When Hf3SSe2Te3 in P3m1 is calculated with MN12-SX, the density of states within about 0.2 eV of the Fermi energy is 0.115 states/eV per atom. When SrRhSi6 in P4/mmm is calculated with WC, the density of states within about 0.2 eV of the Fermi energy is 0.183 states/eV per atom. When HfZnIn2 in P4/mmm is calculated with rMS-RPBEl, the density of states within about 0.2 eV of the Fermi energy is 0.320 states/eV per atom. When Mg2Rh in I4/mcm is calculated with GGA-PBEsol, the density of states within about 0.2 eV of the Fermi energy is 0.363 states/eV per atom, the modulus of rigidity (Hill average) is 34.22 GPa, the VRH-averaged elastic modulus E is 87.72 GPa, the elastic stiffness coefficient c11 is 97.37 GPa, the elastic stiffness coefficient c12 is 59.79 GPa and the elastic stiffness coefficient c13 is 38.89 GPa. When TaCo2B2 in I4/mmm ((110) plane strained biaxially by -2.25%, remaining dimensions unchanged) is calculated with TASK, the density of states within about 0.2 eV of the Fermi energy is 0.435 states/eV per atom. We ran GGA-PBEsol on NbRu5 in Cmmm (lattice parameters set to NbNi5 values) and found that its density of states within about 0.2 eV of the Fermi energy is 0.789 states/eV per atom. We ran HSE on Pd2P in Fm-3m (on the lattice of Cu2P) and found that its density of states within about 0.2 eV of the Fermi energy is 0.452 states/eV per atom and its mean carrier speed at the Fermi energy is 8.460 10⁵ m/s. When W4Rh in R-3m is calculated with rMGGAC, the density of states within about 0.2 eV of the Fermi energy is 1.123 states/eV per atom. We ran rev-vdW-DF2 on vanadium(IV) oxide(R) ((110) plane strained biaxially by +1.5%, remaining dimensions unchanged) and found that its density of states within about 0.2 eV of the Fermi energy is 0.567 states/eV per atom, its spin polarization ratio near the Fermi energy is 96.00 % and its highest spin moment of any atom is 1.066 Bohr magnetons. We ran LDA on Sc2YAlN4 in P4mm (on the lattice of Sc2InAlN4) and found that its density of states within about 0.2 eV of the Fermi energy is 0.023 states/eV per atom. We ran HSE on TaMoCo2 in Cmmm and found that its density of states within about 0.2 eV of the Fermi energy is 0.597 states/eV per atom and its mean carrier speed at the Fermi energy is 6.353 10⁵ m/s. We ran LDA on Ga2NAs in P3m1 (-0.5% biaxial strain in the (0001) plane) and found that its density of states within about 0.2 eV of the Fermi energy is 0.136 states/eV per atom, its energy difference ΔE with respect to the unstrained lattice is 0.581 meV per atom and its average in-plane stress (tensile positive) is -1.080 GPa.